CaMgAgY [F$\bar{4}$3m] / HSE06 / c$_{44}$: 26.85 GPa / Voigt-Reuss-Hill Poisson ratio ν$_{VRH}$: 0.292 / longitudinal wave speed c$_L$ in a polycrystal: 4.035 km/s / polycrystalline transverse sound velocity: 2.187 km/s / Θ$_D$ (elastic): 242.7 K
SrPtGa [P6$_3$/mmc] / SevenNet-l3i5 (machine-learned potential) / c$_{44}$: 18.96 GPa / Voigt-Reuss-Hill Poisson ratio ν$_{VRH}$: 0.391 / longitudinal wave speed c$_L$ in a polycrystal: 3.203 km/s / polycrystalline transverse sound velocity: 1.356 km/s / Θ$_D$ (elastic): 156.3 K
Zr$_5$NbAu$_2$ [P$\bar{4}$m2] / PET-OMat-S (machine-learned potential) / c$_{44}$: 39.39 GPa / Voigt-Reuss-Hill Poisson ratio ν$_{VRH}$: 0.304 / longitudinal wave speed c$_L$ in a polycrystal: 4.502 km/s / polycrystalline transverse sound velocity: 2.387 km/s / Θ$_D$ (elastic): 289.7 K
InGa$_4$AlSb$_6$ [P3m1] / PBEsol / c$_{44}$: 21.92 GPa / Voigt-Reuss-Hill Poisson ratio ν$_{VRH}$: 0.268 / calculated Vickers hardness (empirical relation): 4.033 GPa / longitudinal wave speed c$_L$ in a polycrystal: 3.960 km/s / polycrystalline transverse sound velocity: 2.230 km/s / Θ$_D$ (elastic): 238.6 K
Ti$_3$MoC$_2$As$_2$ [P3m1] / PET-OMat-S (machine-learned potential) / c$_{44}$: 148.7 GPa / Voigt-Reuss-Hill Poisson ratio ν$_{VRH}$: 0.252 / longitudinal wave speed c$_L$ in a polycrystal: 7.062 km/s / polycrystalline transverse sound velocity: 4.069 km/s / Θ$_D$ (elastic): 567.9 K
BaSrIn$_2$ [P4/mmm] / PET-MAD-S 1.6 (machine-learned potential) / c$_{44}$: 24.09 GPa / Voigt-Reuss-Hill Poisson ratio ν$_{VRH}$: 0.235 / longitudinal wave speed c$_L$ in a polycrystal: 3.110 km/s / polycrystalline transverse sound velocity: 1.831 km/s / Θ$_D$ (elastic): 183.1 K
Mo3Au2 [I4/mmm] / PET-OMAD-S (machine-learned potential) / c$_{44}$: 104.1 GPa / Voigt-Reuss-Hill Poisson ratio ν$_{VRH}$: 0.355 / longitudinal wave speed c$_L$ in a polycrystal: 4.758 km/s / polycrystalline transverse sound velocity: 2.253 km/s / Θ$_D$ (elastic): 300.1 K
CaY2GeO6 [R-3] / PET-OMat-S (machine-learned potential) / c$_{44}$: 50.86 GPa / Voigt-Reuss-Hill Poisson ratio ν$_{VRH}$: 0.257 / longitudinal wave speed c$_L$ in a polycrystal: 6.346 km/s / polycrystalline transverse sound velocity: 3.630 km/s / Θ$_D$ (elastic): 510.5 K
Ba3P2 [P-3m1] / PBEsol / c$_{44}$: 21.12 GPa / Voigt-Reuss-Hill Poisson ratio ν$_{VRH}$: 0.307 / longitudinal wave speed c$_L$ in a polycrystal: 3.548 km/s / polycrystalline transverse sound velocity: 1.873 km/s / Θ$_D$ (elastic): 192.5 K
Mg$_2$Cd$_3$S$_3$Se$_2$ [R3m] / PET-MAD-S 1.6+D3(BJ) (machine-learned potential) / c$_{44}$: 15.23 GPa / Voigt-Reuss-Hill Poisson ratio ν$_{VRH}$: 0.361 / longitudinal wave speed c$_L$ in a polycrystal: 4.319 km/s / polycrystalline transverse sound velocity: 2.011 km/s / Θ$_D$ (elastic): 230.0 K
Ga2AlP2As [I-4m2] / GFN1-xTB (tight binding) / c$_{44}$: 43.46 GPa / Voigt-Reuss-Hill Poisson ratio ν$_{VRH}$: 0.274 / calculated Vickers hardness (empirical relation): 5.239 GPa / longitudinal wave speed c$_L$ in a polycrystal: 5.457 km/s / polycrystalline transverse sound velocity: 3.047 km/s / Θ$_D$ (elastic): 357.9 K
CuAu-ordered copper indium disulfide [P$\bar{4}$m2] / PBEsol / c$_{44}$: 35.62 GPa / Voigt-Reuss-Hill Poisson ratio ν$_{VRH}$: 0.345 / longitudinal wave speed c$_L$ in a polycrystal: 4.800 km/s / polycrystalline transverse sound velocity: 2.337 km/s / Θ$_D$ (elastic): 284.2 K; vs lab value: CuInS2 (I-42d): Debye temperature 264 K (bulk)
BaPdSi$_2$ [R$\bar{3}$m] / PET-OMAD-S (machine-learned potential) / c$_{44}$: 45.64 GPa / Voigt-Reuss-Hill Poisson ratio ν$_{VRH}$: 0.291 / longitudinal wave speed c$_L$ in a polycrystal: 4.460 km/s / polycrystalline transverse sound velocity: 2.421 km/s / Θ$_D$ (elastic): 288.0 K
NaGeAs [R3m] / PET-OMat-S (machine-learned potential) / c$_{44}$: 12.74 GPa / Voigt-Reuss-Hill Poisson ratio ν$_{VRH}$: 0.246 / longitudinal wave speed c$_L$ in a polycrystal: 3.945 km/s / polycrystalline transverse sound velocity: 2.291 km/s / Θ$_D$ (elastic): 261.1 K
Hf$_2$Ru$_3$Sn [P$\bar{3}$m1] / PET-OMat-S (machine-learned potential) / c$_{44}$: 106.2 GPa / Voigt-Reuss-Hill Poisson ratio ν$_{VRH}$: 0.275 / longitudinal wave speed c$_L$ in a polycrystal: 5.056 km/s / polycrystalline transverse sound velocity: 2.819 km/s / Θ$_D$ (elastic): 364.7 K
CdMn2TiO6 [R3] / MACE-MPA-0 (machine-learned potential) / c$_{44}$: 37.38 GPa / Voigt-Reuss-Hill Poisson ratio ν$_{VRH}$: 0.347 / longitudinal wave speed c$_L$ in a polycrystal: 6.488 km/s / polycrystalline transverse sound velocity: 3.141 km/s / Θ$_D$ (elastic): 466.7 K
Al$_2$Ga$_2$Sb$_3$As [P3m1] / LDA / c$_{44}$: 26.19 GPa / Voigt-Reuss-Hill Poisson ratio ν$_{VRH}$: 0.271 / calculated Vickers hardness (empirical relation): 4.857 GPa / longitudinal wave speed c$_L$ in a polycrystal: 4.553 km/s / polycrystalline transverse sound velocity: 2.554 km/s / Θ$_D$ (elastic): 283.2 K
La2EuCaMg2 [I4/mmm] / MACE-MPA-0 (machine-learned potential) / c$_{44}$: 25.97 GPa / Voigt-Reuss-Hill Poisson ratio ν$_{VRH}$: 0.237 / longitudinal wave speed c$_L$ in a polycrystal: 3.329 km/s / polycrystalline transverse sound velocity: 1.953 km/s / Θ$_D$ (elastic): 197.6 K
Co$_7$Ge [Fm$\bar{3}$m] / PBEsol / c$_{44}$: 132.9 GPa / highest spin moment of any atom: 1.582 μB / Voigt-Reuss-Hill Poisson ratio ν$_{VRH}$: 0.328 / longitudinal wave speed c$_L$ in a polycrystal: 6.143 km/s / polycrystalline transverse sound velocity: 3.108 km/s / Θ$_D$ (elastic): 471.5 K
CuAl$_6$Ge$_2$ [P$\bar{6}$2m] / PET-OMAD-S (machine-learned potential) / c$_{44}$: 26.63 GPa / Voigt-Reuss-Hill Poisson ratio ν$_{VRH}$: 0.359 / longitudinal wave speed c$_L$ in a polycrystal: 5.141 km/s / polycrystalline transverse sound velocity: 2.414 km/s / Θ$_D$ (elastic): 318.4 K
Ba$_3$Bi$_2$ [R$\bar{3}$] / PBEsol / c$_{44}$: 13.42 GPa / Voigt-Reuss-Hill Poisson ratio ν$_{VRH}$: 0.269 / longitudinal wave speed c$_L$ in a polycrystal: 2.666 km/s / polycrystalline transverse sound velocity: 1.498 km/s / Θ$_D$ (elastic): 140.0 K
In$_5$P$_2$Sb$_3$ [I$\bar{4}$m2] / PET-OMat-S+D3(BJ) (machine-learned potential) / c$_{44}$: 29.73 GPa / Voigt-Reuss-Hill Poisson ratio ν$_{VRH}$: 0.297 / calculated Vickers hardness (empirical relation): 3.461 GPa / longitudinal wave speed c$_L$ in a polycrystal: 3.853 km/s / polycrystalline transverse sound velocity: 2.069 km/s / Θ$_D$ (elastic): 218.8 K
SrYB2O6 [R-3] / PBEsol / c$_{44}$: 34.44 GPa / Voigt-Reuss-Hill Poisson ratio ν$_{VRH}$: 0.338 / longitudinal wave speed c$_L$ in a polycrystal: 5.975 km/s / polycrystalline transverse sound velocity: 2.955 km/s / Θ$_D$ (elastic): 418.7 K
NiIr$_3$ [Pm$\bar{3}$m] / PBEsol / c$_{44}$: 203.7 GPa / highest spin moment of any atom: 0.634 μB / Voigt-Reuss-Hill Poisson ratio ν$_{VRH}$: 0.282 / longitudinal wave speed c$_L$ in a polycrystal: 5.354 km/s / polycrystalline transverse sound velocity: 2.948 km/s / Θ$_D$ (elastic): 412.6 K
Ti4CoCu3 [P4mm] / MACE-MPA-0 (machine-learned potential) / c$_{44}$: 82.91 GPa / Voigt-Reuss-Hill Poisson ratio ν$_{VRH}$: 0.330 / longitudinal wave speed c$_L$ in a polycrystal: 5.931 km/s / polycrystalline transverse sound velocity: 2.990 km/s / Θ$_D$ (elastic): 412.5 K
RbCs$_2$P [Fm$\bar{3}$m] / PBEsol / c$_{44}$: 12.63 GPa / Voigt-Reuss-Hill Poisson ratio ν$_{VRH}$: 0.365
VGe2 [I4/mmm] / PET-OMAD-S (machine-learned potential) / c$_{44}$: 130.8 GPa / Voigt-Reuss-Hill Poisson ratio ν$_{VRH}$: 0.211 / longitudinal wave speed c$_L$ in a polycrystal: 5.980 km/s / polycrystalline transverse sound velocity: 3.620 km/s / Θ$_D$ (elastic): 490.9 K
Y$_2$GeC [R$\bar{3}$m] / PET-OMat-S (machine-learned potential) / c$_{44}$: 46.60 GPa / Voigt-Reuss-Hill Poisson ratio ν$_{VRH}$: 0.257 / longitudinal wave speed c$_L$ in a polycrystal: 5.149 km/s / polycrystalline transverse sound velocity: 2.947 km/s / Θ$_D$ (elastic): 354.3 K
LiBa$_2$AgBi$_2$ [P$\bar{6}$m2] / PBEsol / c$_{44}$: 24.55 GPa / Voigt-Reuss-Hill Poisson ratio ν$_{VRH}$: 0.221 / longitudinal wave speed c$_L$ in a polycrystal: 3.083 km/s / polycrystalline transverse sound velocity: 1.846 km/s / Θ$_D$ (elastic): 191.6 K
CdZn$_2$Se$_2$Te [P3m1] / PET-OMAD-S (machine-learned potential) / c$_{44}$: 18.86 GPa / Voigt-Reuss-Hill Poisson ratio ν$_{VRH}$: 0.325 / longitudinal wave speed c$_L$ in a polycrystal: 3.726 km/s / polycrystalline transverse sound velocity: 1.899 km/s / Θ$_D$ (elastic): 213.7 K
CuGaSn [F$\bar{4}$3m] / PBEsol / c$_{44}$: 21.17 GPa / Voigt-Reuss-Hill Poisson ratio ν$_{VRH}$: 0.373 / longitudinal wave speed c$_L$ in a polycrystal: 3.839 km/s / polycrystalline transverse sound velocity: 1.729 km/s / Θ$_D$ (elastic): 218.7 K
Sb$_3$AlN$_3$P [P3m1] / MACE-MPA-0 (machine-learned potential) (remark: doubtful: it relaxed to a cell whose proportions differ from the given one's by over 8%) / c$_{44}$: 3.37 GPa / Voigt-Reuss-Hill Poisson ratio ν$_{VRH}$: 0.336